First-principles data

Formula & Symmetry & Method & Remark & top zone-centre optical mode [cm⁻¹] \\
\hline
ZrB2C & R-3m & PBEsol & without LO-TO splitting & 1392 \\
Fe$_2$Te$_3$Tl & Cmcm, No. 63 & MACE-MPA-0 (machine-learned potential) & without LO-TO splitting & 238 \\
CuIn$_2$Pd$_6$ & C2/m, No. 12 & PET-OMat-S (machine-learned potential) & without LO-TO splitting & 187 \\
Ag$_2$AlTi$_3$ & P4/mmm, No. 123 & PBEsol & without LO-TO splitting & 326 \\